Relaxed structures from a DFT study of these cases:
- a 2-atom Zn cluster on Cu(100)
- a single Zn adatom on Cu(100)
- a 3-atom Zn cluster on Cu(100)
- a 4-atom Zn cluster on Cu(100)
- a 5-atom Zn cluster on Cu(100)
- a 6-atom Zn cluster on Cu(100)

They can include metastable forms and reference structures, such as a clean host or a free molecule. Learned potentials proposed many of the starting structures, and made any amorphous part.

A slab (Cu80Zn5), relaxed in RPBE with the first 32 atoms held:
85
Lattice="10.3891 0 0 0 10.3891 0 0 0 26.409" pbc="T T F"
Cu 0 0 2.063
Cu 2.598 0 2.063
Cu 5.194 0 2.063
Cu 7.792 0 2.063
Cu 0 2.598 2.063
Cu 2.598 2.598 2.063
Cu 5.194 2.598 2.063
Cu 7.792 2.598 2.063
Cu 0 5.194 2.063
Cu 2.598 5.194 2.063
Cu 5.194 5.194 2.063
Cu 7.792 5.194 2.063
Cu 0 7.792 2.063
Cu 2.598 7.792 2.063
Cu 5.194 7.792 2.063
Cu 7.792 7.792 2.063
Cu 1.299 1.299 3.9
Cu 3.896 1.299 3.9
Cu 6.493 1.299 3.9
Cu 9.091 1.299 3.9
Cu 1.299 3.896 3.9
Cu 3.896 3.896 3.9
Cu 6.493 3.896 3.9
Cu 9.091 3.896 3.9
Cu 1.299 6.493 3.9
Cu 3.896 6.493 3.9
Cu 6.493 6.493 3.9
Cu 9.091 6.493 3.9
Cu 1.299 9.091 3.9
Cu 3.896 9.091 3.9
Cu 6.493 9.091 3.9
Cu 9.091 9.091 3.9
Cu 0 0.003 5.736
Cu 2.604 0.006 5.735
Cu 7.786 0.006 5.735
Cu 0 2.598 5.741
Cu 2.596 2.598 5.746
Cu 5.195 2.598 5.735
Cu 7.793 2.598 5.746
Cu 0 5.192 5.737
Cu 2.604 5.188 5.735
Cu 5.195 5.196 5.747
Cu 7.786 5.188 5.735
Cu 0 7.792 5.73
Cu 2.6 7.792 5.737
Cu 5.195 7.792 5.742
Cu 7.789 7.792 5.736
Cu 5.195 10.388 5.746
Cu 1.292 1.293 7.591
Cu 3.891 1.294 7.583
Cu 6.498 1.294 7.583
Cu 9.097 1.293 7.591
Cu 1.292 3.901 7.591
Cu 3.891 3.901 7.584
Cu 6.498 3.901 7.584
Cu 9.097 3.901 7.591
Cu 1.306 6.486 7.553
Cu 3.891 6.5 7.591
Cu 6.499 6.5 7.591
Cu 9.083 6.486 7.553
Cu 1.306 9.098 7.553
Cu 3.891 9.084 7.591
Cu 6.499 9.084 7.591
Cu 9.083 9.098 7.553
Cu 0 7.792 9.297
Cu 0 0.039 9.438
Cu 2.618 0.021 9.399
Cu 5.195 0.001 9.365
Cu 7.771 0.021 9.399
Cu 0 2.597 9.379
Cu 2.598 2.597 9.365
Cu 5.195 2.597 9.351
Cu 7.791 2.597 9.365
Cu 0 5.156 9.438
Cu 2.618 5.174 9.399
Cu 5.195 5.194 9.365
Cu 7.772 5.174 9.399
Cu 2.636 7.792 9.438
Cu 5.195 7.792 9.379
Cu 7.753 7.792 9.438
Zn 1.411 6.381 11.226
Zn 8.978 6.381 11.226
Zn 1.411 9.203 11.225
Zn 8.978 9.203 11.225
Zn 0.001 7.793 12.951

A slab (Cu80Zn5), relaxed in PBEsol with the first 32 atoms held:
85
Lattice="10.08 0 0 0 10.08 0 0 0 25.623" pbc="T T F"
Cu 0 0 2.002
Cu 2.52 0 2.002
Cu 5.04 0 2.002
Cu 7.56 0 2.002
Cu 0 2.52 2.002
Cu 2.52 2.52 2.002
Cu 5.04 2.52 2.002
Cu 7.56 2.52 2.002
Cu 0 5.04 2.002
Cu 2.52 5.04 2.002
Cu 5.04 5.04 2.002
Cu 7.56 5.04 2.002
Cu 0 7.56 2.002
Cu 2.52 7.56 2.002
Cu 5.04 7.56 2.002
Cu 7.56 7.56 2.002
Cu 1.26 1.26 3.783
Cu 3.78 1.26 3.783
Cu 6.3 1.26 3.783
Cu 8.82 1.26 3.783
Cu 1.26 3.78 3.783
Cu 3.78 3.78 3.783
Cu 6.3 3.78 3.783
Cu 8.82 3.78 3.783
Cu 1.26 6.3 3.783
Cu 3.78 6.3 3.783
Cu 6.3 6.3 3.783
Cu 8.82 6.3 3.783
Cu 1.26 8.82 3.783
Cu 3.78 8.82 3.783
Cu 6.3 8.82 3.783
Cu 8.82 8.82 3.783
Cu 0 0.004 5.569
Cu 2.527 0.007 5.565
Cu 7.553 0.007 5.565
Cu 0 2.52 5.57
Cu 2.519 2.52 5.575
Cu 5.04 2.52 5.562
Cu 7.561 2.52 5.575
Cu 0 5.037 5.569
Cu 2.527 5.033 5.566
Cu 5.04 5.042 5.576
Cu 7.553 5.033 5.566
Cu 0 7.56 5.568
Cu 2.524 7.56 5.569
Cu 5.04 7.56 5.57
Cu 7.556 7.56 5.569
Cu 5.04 10.079 5.576
Cu 1.27 6.29 7.334
Cu 8.81 6.29 7.334
Cu 1.27 8.83 7.334
Cu 8.81 8.83 7.334
Cu 1.254 1.259 7.366
Cu 3.778 1.258 7.359
Cu 6.302 1.258 7.359
Cu 8.826 1.259 7.366
Cu 1.254 3.781 7.366
Cu 3.778 3.782 7.359
Cu 6.302 3.782 7.359
Cu 8.826 3.781 7.366
Cu 3.779 6.306 7.367
Cu 6.301 6.306 7.367
Cu 3.779 8.814 7.366
Cu 6.301 8.814 7.366
Cu 0 7.56 9.021
Cu 2.545 0.025 9.116
Cu 7.535 0.025 9.116
Cu 0 2.52 9.115
Cu 2.519 2.52 9.099
Cu 5.04 2.52 9.081
Cu 7.561 2.52 9.099
Cu 2.545 5.016 9.116
Cu 5.04 5.041 9.099
Cu 7.535 5.015 9.116
Cu 5.04 7.56 9.115
Cu 5.04 10.079 9.099
Cu 0 0.044 9.154
Cu 0 4.996 9.154
Cu 2.564 7.56 9.154
Cu 7.516 7.56 9.154
Zn 1.359 6.201 10.859
Zn 8.721 6.201 10.859
Zn 1.359 8.92 10.859
Zn 8.721 8.919 10.859
Zn 0 7.56 12.474

A slab (Cu80Zn6), relaxed in r2SCAN+rVV10 with the first 32 atoms held:
86
Lattice="10.0709 0 0 0 10.0709 0 0 0 25.6" pbc="T T F"
Cu 0 0 2
Cu 2.518 0 2
Cu 5.035 0 2
Cu 7.553 0 2
Cu 0 2.518 2
Cu 2.518 2.518 2
Cu 5.035 2.518 2
Cu 7.553 2.518 2
Cu 0 5.035 2
Cu 2.518 5.035 2
Cu 5.035 5.035 2
Cu 7.553 5.035 2
Cu 0 7.553 2
Cu 2.518 7.553 2
Cu 5.035 7.553 2
Cu 7.553 7.553 2
Cu 1.259 1.259 3.78
Cu 3.777 1.259 3.78
Cu 6.294 1.259 3.78
Cu 8.812 1.259 3.78
Cu 1.259 3.777 3.78
Cu 3.777 3.777 3.78
Cu 6.294 3.777 3.78
Cu 8.812 3.777 3.78
Cu 1.259 6.294 3.78
Cu 3.777 6.294 3.78
Cu 6.294 6.294 3.78
Cu 8.812 6.294 3.78
Cu 1.259 8.812 3.78
Cu 3.777 8.812 3.78
Cu 6.294 8.812 3.78
Cu 8.812 8.812 3.78
Cu 0 0.003 5.569
Cu 2.518 0.003 5.569
Cu 5.032 0.002 5.567
Cu 7.557 0.002 5.566
Cu 2.519 2.518 5.563
Cu 5.034 2.518 5.565
Cu 7.555 2.518 5.564
Cu 10.07 2.518 5.563
Cu 0 5.033 5.569
Cu 2.518 5.033 5.569
Cu 5.032 5.034 5.567
Cu 7.557 5.034 5.567
Cu -0.001 7.553 5.568
Cu 2.519 7.553 5.568
Cu 5.042 7.553 5.57
Cu 7.547 7.553 5.569
Cu 1.259 1.26 7.353
Cu 3.775 1.258 7.355
Cu 6.294 1.263 7.356
Cu 8.813 1.258 7.355
Cu 1.259 3.776 7.353
Cu 3.775 3.778 7.356
Cu 6.294 3.772 7.356
Cu 8.813 3.778 7.355
Cu 1.259 6.297 7.357
Cu 3.77 6.295 7.353
Cu 6.294 6.268 7.351
Cu 8.819 6.295 7.353
Cu 1.259 8.809 7.356
Cu 3.77 8.812 7.353
Cu 6.295 8.838 7.35
Cu 8.819 8.812 7.353
Cu 0.027 0.027 9.124
Cu 2.491 0.027 9.124
Cu 5.024 0.074 9.147
Cu 7.565 0.074 9.147
Cu 2.52 2.518 9.098
Cu 5.033 2.518 9.107
Cu 7.555 2.518 9.107
Cu 10.069 2.518 9.098
Cu 0.027 5.008 9.124
Cu 2.491 5.009 9.124
Cu 5.024 4.961 9.147
Cu 7.565 4.961 9.147
Cu 5.048 7.553 9.074
Cu 7.54 7.553 9.074
Cu 0.049 7.553 9.16
Cu 2.469 7.553 9.16
Zn 3.736 6.236 10.815
Zn 8.854 6.236 10.815
Zn 3.735 8.871 10.816
Zn 8.853 8.871 10.816
Zn 6.295 6.18 10.882
Zn 6.294 8.927 10.882

A slab (Cu80Zn6), relaxed in r2SCAN+rVV10 with the first 32 atoms held:
86
Lattice="10.0709 0 0 0 10.0709 0 0 0 25.6" pbc="T T F"
Cu 0 0 2
Cu 2.518 0 2
Cu 5.035 0 2
Cu 7.553 0 2
Cu 0 2.518 2
Cu 2.518 2.518 2
Cu 5.035 2.518 2
Cu 7.553 2.518 2
Cu 0 5.035 2
Cu 2.518 5.035 2
Cu 5.035 5.035 2
Cu 7.553 5.035 2
Cu 0 7.553 2
Cu 2.518 7.553 2
Cu 5.035 7.553 2
Cu 7.553 7.553 2
Cu 1.259 1.259 3.78
Cu 3.777 1.259 3.78
Cu 6.294 1.259 3.78
Cu 8.812 1.259 3.78
Cu 1.259 3.777 3.78
Cu 3.777 3.777 3.78
Cu 6.294 3.777 3.78
Cu 8.812 3.777 3.78
Cu 1.259 6.294 3.78
Cu 3.777 6.294 3.78
Cu 6.294 6.294 3.78
Cu 8.812 6.294 3.78
Cu 1.259 8.812 3.78
Cu 3.777 8.812 3.78
Cu 6.294 8.812 3.78
Cu 8.812 8.812 3.78
Cu 2.522 0.004 5.573
Cu 5.036 0.006 5.572
Cu 2.52 2.515 5.562
Cu 5.037 2.517 5.562
Cu 7.549 2.515 5.57
Cu 10.069 2.516 5.57
Cu -0.001 5.038 5.565
Cu 2.517 5.038 5.568
Cu 5.032 5.035 5.568
Cu 7.554 5.038 5.564
Cu 0.001 7.555 5.564
Cu 2.516 7.551 5.562
Cu 5.036 7.551 5.562
Cu 7.555 7.558 5.566
Cu 7.553 10.065 5.569
Cu 10.069 10.066 5.57
Cu 1.258 3.776 7.35
Cu 6.296 3.785 7.348
Cu 8.812 3.776 7.346
Cu 3.773 6.294 7.348
Cu 8.815 6.301 7.349
Cu 3.777 8.815 7.347
Cu 8.808 1.249 7.357
Cu 1.257 1.259 7.35
Cu 3.781 1.276 7.371
Cu 6.296 1.259 7.364
Cu 3.768 3.77 7.354
Cu 1.255 6.293 7.357
Cu 6.297 6.292 7.352
Cu 1.266 8.813 7.354
Cu 6.288 8.807 7.351
Cu 8.823 8.803 7.375
Cu 0.07 0.01 9.146
Cu 2.433 2.513 9.146
Cu 10.069 2.536 9.125
Cu 5.087 2.571 9.123
Cu 7.573 2.571 9.144
Cu 0.009 4.996 9.122
Cu 7.537 5.017 9.123
Cu 2.489 5.08 9.123
Cu 5.041 5.083 9.123
Cu 0.082 7.544 9.141
Cu 5.019 7.544 9.1
Cu 7.49 7.536 9.137
Cu 2.544 7.56 9.106
Cu 2.512 10.045 9.126
Cu 5.021 10.008 9.146
Cu 7.519 10.029 9.119
Zn 3.747 1.239 10.799
Zn 8.845 1.278 10.811
Zn 3.733 3.829 10.774
Zn 8.829 6.264 10.776
Zn 8.849 8.798 10.839
Zn 6.296 1.253 10.868

A slab (Cu80Zn6), relaxed in r2SCAN+rVV10 with the first 32 atoms held:
86
Lattice="10.0709 0 0 0 10.0709 0 0 0 25.6" pbc="T T F"
Cu 0 0 2
Cu 2.518 0 2
Cu 5.035 0 2
Cu 7.553 0 2
Cu 0 2.518 2
Cu 2.518 2.518 2
Cu 5.035 2.518 2
Cu 7.553 2.518 2
Cu 0 5.035 2
Cu 2.518 5.035 2
Cu 5.035 5.035 2
Cu 7.553 5.035 2
Cu 0 7.553 2
Cu 2.518 7.553 2
Cu 5.035 7.553 2
Cu 7.553 7.553 2
Cu 1.259 1.259 3.78
Cu 3.777 1.259 3.78
Cu 6.294 1.259 3.78
Cu 8.812 1.259 3.78
Cu 1.259 3.777 3.78
Cu 3.777 3.777 3.78
Cu 6.294 3.777 3.78
Cu 8.812 3.777 3.78
Cu 1.259 6.294 3.78
Cu 3.777 6.294 3.78
Cu 6.294 6.294 3.78
Cu 8.812 6.294 3.78
Cu 1.259 8.812 3.78
Cu 3.777 8.812 3.78
Cu 6.294 8.812 3.78
Cu 8.812 8.812 3.78
Cu -0.001 0.001 5.565
Cu 7.556 0.004 5.564
Cu 2.511 2.524 5.561
Cu 5.037 2.521 5.564
Cu 7.56 2.523 5.567
Cu 10.069 2.517 5.571
Cu 0.002 5.037 5.56
Cu 2.521 5.036 5.577
Cu 5.036 5.037 5.571
Cu 7.552 5.036 5.572
Cu 2.51 7.548 5.559
Cu 7.558 7.547 5.562
Cu 0.002 7.554 5.573
Cu 5.036 7.552 5.563
Cu 2.519 10.066 5.572
Cu 5.03 10.066 5.571
Cu 3.77 1.269 7.332
Cu 6.297 1.265 7.342
Cu 6.305 8.809 7.328
Cu 1.262 1.254 7.36
Cu 8.811 1.257 7.362
Cu 1.26 3.772 7.351
Cu 3.784 3.772 7.36
Cu 6.288 3.772 7.361
Cu 8.812 3.78 7.356
Cu 1.267 6.295 7.359
Cu 3.782 6.301 7.359
Cu 6.287 6.295 7.363
Cu 8.81 6.297 7.353
Cu 1.259 8.819 7.361
Cu 3.764 8.789 7.355
Cu 8.81 8.819 7.357
Cu 5.025 10.063 9.042
Cu 0.002 0.002 9.111
Cu 7.604 0.01 9.149
Cu 0.002 2.518 9.098
Cu 2.495 2.534 9.118
Cu 7.579 2.548 9.113
Cu -0.001 5.037 9.085
Cu 2.499 4.997 9.12
Cu 5.051 5.01 9.135
Cu 7.553 5.039 9.098
Cu 7.584 7.537 9.116
Cu 2.448 7.555 9.144
Cu 10.056 7.557 9.097
Cu 2.475 0.014 9.153
Cu 5.035 2.554 9.166
Cu 5.087 7.538 9.161
Zn 3.742 6.252 10.784
Zn 3.679 1.361 10.872
Zn 6.408 1.371 10.866
Zn 3.623 8.785 10.926
Zn 6.432 8.756 10.875
Zn 5.061 0.027 12.494

A slab (Cu80Zn6), relaxed in RPBE with the first 32 atoms held:
86
Lattice="10.3891 0 0 0 10.3891 0 0 0 26.409" pbc="T T F"
Cu 0 0 2.063
Cu 2.598 0 2.063
Cu 5.194 0 2.063
Cu 7.792 0 2.063
Cu 0 2.598 2.063
Cu 2.598 2.598 2.063
Cu 5.194 2.598 2.063
Cu 7.792 2.598 2.063
Cu 0 5.194 2.063
Cu 2.598 5.194 2.063
Cu 5.194 5.194 2.063
Cu 7.792 5.194 2.063
Cu 0 7.792 2.063
Cu 2.598 7.792 2.063
Cu 5.194 7.792 2.063
Cu 7.792 7.792 2.063
Cu 1.299 1.299 3.9
Cu 3.896 1.299 3.9
Cu 6.493 1.299 3.9
Cu 9.091 1.299 3.9
Cu 1.299 3.896 3.9
Cu 3.896 3.896 3.9
Cu 6.493 3.896 3.9
Cu 9.091 3.896 3.9
Cu 1.299 6.493 3.9
Cu 3.896 6.493 3.9
Cu 6.493 6.493 3.9
Cu 9.091 6.493 3.9
Cu 1.299 9.091 3.9
Cu 3.896 9.091 3.9
Cu 6.493 9.091 3.9
Cu 9.091 9.091 3.9
Cu 0.001 0.002 5.743
Cu 2.597 0.002 5.743
Cu 5.191 0.001 5.737
Cu 7.795 0.001 5.737
Cu -0.001 2.597 5.738
Cu 2.599 2.598 5.738
Cu 5.193 2.598 5.74
Cu 7.794 2.598 5.74
Cu 0.001 5.193 5.743
Cu 2.597 5.193 5.743
Cu 5.191 5.194 5.738
Cu 7.795 5.194 5.737
Cu 0 7.792 5.74
Cu 2.598 7.792 5.74
Cu 5.202 7.792 5.737
Cu 7.784 7.792 5.737
Cu 1.299 1.295 7.581
Cu 3.895 1.294 7.581
Cu 6.493 1.298 7.584
Cu 9.091 1.294 7.581
Cu 1.299 3.899 7.581
Cu 3.895 3.901 7.581
Cu 6.493 3.897 7.584
Cu 9.091 3.901 7.581
Cu 1.299 6.501 7.59
Cu 3.893 6.498 7.577
Cu 6.493 6.471 7.574
Cu 9.094 6.498 7.577
Cu 1.299 9.083 7.589
Cu 3.893 9.086 7.577
Cu 6.493 9.113 7.574
Cu 9.094 9.086 7.577
Cu 0.026 0.026 9.398
Cu 2.572 0.026 9.398
Cu 5.182 0.074 9.425
Cu 7.805 0.074 9.425
Cu 2.599 2.597 9.363
Cu 5.191 2.597 9.37
Cu 7.796 2.597 9.37
Cu 10.388 2.597 9.363
Cu 5.182 5.121 9.425
Cu 7.805 5.121 9.425
Cu 0.026 5.169 9.398
Cu 2.572 5.169 9.398
Cu 0.045 7.792 9.446
Cu 2.552 7.792 9.446
Cu 5.211 7.792 9.358
Cu 7.776 7.792 9.358
Zn 6.494 6.348 11.247
Zn 3.844 6.417 11.172
Zn 9.143 6.417 11.172
Zn 3.843 9.167 11.172
Zn 6.493 9.236 11.247
Zn 9.143 9.167 11.172

A slab (Cu80Zn6), relaxed in PBEsol with the first 32 atoms held:
86
Lattice="10.08 0 0 0 10.08 0 0 0 25.623" pbc="T T F"
Cu 0 0 2.002
Cu 2.52 0 2.002
Cu 5.04 0 2.002
Cu 7.56 0 2.002
Cu 0 2.52 2.002
Cu 2.52 2.52 2.002
Cu 5.04 2.52 2.002
Cu 7.56 2.52 2.002
Cu 0 5.04 2.002
Cu 2.52 5.04 2.002
Cu 5.04 5.04 2.002
Cu 7.56 5.04 2.002
Cu 0 7.56 2.002
Cu 2.52 7.56 2.002
Cu 5.04 7.56 2.002
Cu 7.56 7.56 2.002
Cu 1.26 1.26 3.783
Cu 3.78 1.26 3.783
Cu 6.3 1.26 3.783
Cu 8.82 1.26 3.783
Cu 1.26 3.78 3.783
Cu 3.78 3.78 3.783
Cu 6.3 3.78 3.783
Cu 8.82 3.78 3.783
Cu 1.26 6.3 3.783
Cu 3.78 6.3 3.783
Cu 6.3 6.3 3.783
Cu 8.82 6.3 3.783
Cu 1.26 8.82 3.783
Cu 3.78 8.82 3.783
Cu 6.3 8.82 3.783
Cu 8.82 8.82 3.783
Cu 0 0.003 5.572
Cu 2.52 0.003 5.572
Cu 5.037 0.002 5.57
Cu 7.563 0.002 5.569
Cu 2.522 2.52 5.566
Cu 5.038 2.52 5.568
Cu 7.562 2.52 5.568
Cu 10.079 2.52 5.566
Cu 0 5.037 5.572
Cu 2.52 5.037 5.572
Cu 5.037 5.038 5.57
Cu 7.563 5.038 5.57
Cu -0.001 7.56 5.571
Cu 2.521 7.56 5.571
Cu 5.047 7.56 5.573
Cu 7.553 7.56 5.572
Cu 1.26 1.261 7.356
Cu 3.779 1.259 7.359
Cu 6.3 1.264 7.359
Cu 8.821 1.259 7.359
Cu 1.26 3.779 7.357
Cu 3.779 3.781 7.359
Cu 6.3 3.776 7.359
Cu 8.821 3.781 7.359
Cu 1.26 6.303 7.36
Cu 3.773 6.3 7.357
Cu 6.3 6.274 7.354
Cu 8.827 6.3 7.357
Cu 1.26 8.817 7.36
Cu 3.773 8.82 7.357
Cu 6.3 8.846 7.354
Cu 8.827 8.82 7.357
Cu 0.027 0.027 9.124
Cu 2.493 0.027 9.124
Cu 5.028 0.074 9.148
Cu 7.572 0.074 9.148
Cu 2.522 2.52 9.098
Cu 5.038 2.52 9.107
Cu 7.562 2.52 9.107
Cu 10.078 2.52 9.098
Cu 0.027 5.013 9.124
Cu 2.493 5.013 9.124
Cu 5.028 4.966 9.148
Cu 7.572 4.966 9.148
Cu 5.053 7.56 9.075
Cu 7.547 7.56 9.075
Cu 0.049 7.56 9.161
Cu 2.471 7.56 9.161
Zn 3.739 6.242 10.818
Zn 8.861 6.241 10.818
Zn 3.739 8.879 10.818
Zn 8.861 8.878 10.818
Zn 6.3 6.185 10.884
Zn 6.3 8.935 10.884

A slab (Cu80Zn6), relaxed in RPBE with the first 32 atoms held:
86
Lattice="10.3891 0 0 0 10.3891 0 0 0 26.409" pbc="T T F"
Cu 0 0 2.063
Cu 2.598 0 2.063
Cu 5.194 0 2.063
Cu 7.792 0 2.063
Cu 0 2.598 2.063
Cu 2.598 2.598 2.063
Cu 5.194 2.598 2.063
Cu 7.792 2.598 2.063
Cu 0 5.194 2.063
Cu 2.598 5.194 2.063
Cu 5.194 5.194 2.063
Cu 7.792 5.194 2.063
Cu 0 7.792 2.063
Cu 2.598 7.792 2.063
Cu 5.194 7.792 2.063
Cu 7.792 7.792 2.063
Cu 1.299 1.299 3.9
Cu 3.896 1.299 3.9
Cu 6.493 1.299 3.9
Cu 9.091 1.299 3.9
Cu 1.299 3.896 3.9
Cu 3.896 3.896 3.9
Cu 6.493 3.896 3.9
Cu 9.091 3.896 3.9
Cu 1.299 6.493 3.9
Cu 3.896 6.493 3.9
Cu 6.493 6.493 3.9
Cu 9.091 6.493 3.9
Cu 1.299 9.091 3.9
Cu 3.896 9.091 3.9
Cu 6.493 9.091 3.9
Cu 9.091 9.091 3.9
Cu 0 0.001 5.739
Cu 7.795 0.004 5.733
Cu -0.001 2.597 5.744
Cu 2.591 2.603 5.733
Cu 5.197 2.601 5.735
Cu 7.797 2.602 5.74
Cu 0.002 5.197 5.736
Cu 2.599 5.195 5.749
Cu 5.195 5.196 5.745
Cu 7.79 5.196 5.745
Cu 0.002 7.792 5.746
Cu 2.591 7.788 5.73
Cu 5.196 7.791 5.731
Cu 7.795 7.786 5.733
Cu 2.599 10.384 5.743
Cu 5.189 10.384 5.736
Cu 6.502 9.089 7.55
Cu 1.307 1.293 7.587
Cu 3.892 1.305 7.552
Cu 6.493 1.302 7.564
Cu 9.086 1.297 7.588
Cu 1.305 3.89 7.58
Cu 3.904 3.889 7.588
Cu 6.482 3.89 7.592
Cu 9.087 3.897 7.582
Cu 1.31 6.496 7.586
Cu 3.902 6.505 7.582
Cu 6.484 6.498 7.591
Cu 9.085 6.499 7.579
Cu 1.303 9.098 7.589
Cu 3.887 9.067 7.578
Cu 9.085 9.098 7.585
Cu 10.388 5.196 9.35
Cu 5.184 10.38 9.316
Cu 0.003 0.003 9.374
Cu 2.56 0.013 9.437
Cu 7.84 0.013 9.431
Cu 0.001 2.6 9.363
Cu 2.578 2.61 9.398
Cu 5.193 2.628 9.445
Cu 7.813 2.624 9.393
Cu 2.579 5.159 9.392
Cu 5.205 5.172 9.411
Cu 7.792 5.198 9.362
Cu 2.53 7.798 9.426
Cu 5.248 7.779 9.445
Cu 7.822 7.78 9.398
Cu 10.375 7.794 9.361
Zn 3.852 6.439 11.142
Zn 3.786 1.414 11.233
Zn 6.617 1.428 11.23
Zn 6.647 9.028 11.237
Zn 3.725 9.062 11.294
Zn 5.222 0.027 12.973

A slab (Cu80Zn6), relaxed in PBEsol with the first 32 atoms held:
86
Lattice="10.08 0 0 0 10.08 0 0 0 25.623" pbc="T T F"
Cu 0 0 2.002
Cu 2.52 0 2.002
Cu 5.04 0 2.002
Cu 7.56 0 2.002
Cu 0 2.52 2.002
Cu 2.52 2.52 2.002
Cu 5.04 2.52 2.002
Cu 7.56 2.52 2.002
Cu 0 5.04 2.002
Cu 2.52 5.04 2.002
Cu 5.04 5.04 2.002
Cu 7.56 5.04 2.002
Cu 0 7.56 2.002
Cu 2.52 7.56 2.002
Cu 5.04 7.56 2.002
Cu 7.56 7.56 2.002
Cu 1.26 1.26 3.783
Cu 3.78 1.26 3.783
Cu 6.3 1.26 3.783
Cu 8.82 1.26 3.783
Cu 1.26 3.78 3.783
Cu 3.78 3.78 3.783
Cu 6.3 3.78 3.783
Cu 8.82 3.78 3.783
Cu 1.26 6.3 3.783
Cu 3.78 6.3 3.783
Cu 6.3 6.3 3.783
Cu 8.82 6.3 3.783
Cu 1.26 8.82 3.783
Cu 3.78 8.82 3.783
Cu 6.3 8.82 3.783
Cu 8.82 8.82 3.783
Cu -0.001 0.001 5.568
Cu 7.563 0.004 5.567
Cu 2.513 2.526 5.564
Cu 5.042 2.523 5.568
Cu 7.567 2.525 5.57
Cu 10.078 2.519 5.574
Cu 0.002 5.042 5.563
Cu 2.523 5.04 5.58
Cu 5.04 5.042 5.574
Cu 7.559 5.041 5.575
Cu 0.002 7.561 5.576
Cu 2.513 7.555 5.562
Cu 5.041 7.558 5.566
Cu 7.565 7.553 5.565
Cu 2.521 10.075 5.575
Cu 5.035 10.075 5.574
Cu 3.774 1.27 7.335
Cu 6.302 1.266 7.346
Cu 6.311 8.817 7.331
Cu 1.264 1.255 7.363
Cu 8.819 1.259 7.365
Cu 1.261 3.776 7.355
Cu 3.787 3.775 7.364
Cu 6.293 3.776 7.364
Cu 8.819 3.783 7.36
Cu 1.268 6.301 7.363
Cu 3.785 6.307 7.363
Cu 6.293 6.301 7.367
Cu 8.818 6.303 7.357
Cu 1.26 8.827 7.365
Cu 3.768 8.797 7.358
Cu 8.818 8.827 7.361
Cu 5.03 10.072 9.043
Cu 0.002 0.002 9.112
Cu 7.611 0.01 9.149
Cu 0.002 2.52 9.099
Cu 2.497 2.537 9.119
Cu 7.586 2.55 9.114
Cu -0.001 5.042 9.085
Cu 2.502 5.002 9.121
Cu 5.056 5.015 9.136
Cu 7.56 5.044 9.098
Cu 7.591 7.544 9.116
Cu 2.45 7.562 9.145
Cu 10.065 7.563 9.098
Cu 2.478 0.014 9.153
Cu 5.04 2.556 9.166
Cu 5.091 7.545 9.162
Zn 3.746 6.257 10.786
Zn 3.682 1.363 10.874
Zn 6.414 1.373 10.868
Zn 3.626 8.793 10.928
Zn 6.438 8.764 10.877
Zn 5.066 0.027 12.498
